DFT results

We ran BLYP on TaNb2Si6 (C222) (remark: doubtful: it includes the strain energy of another functional's geometry) and found that its alloy formation enthalpy from the P6222 parent compounds TaSi2 and NbSi2 is -1.167 meV per atom.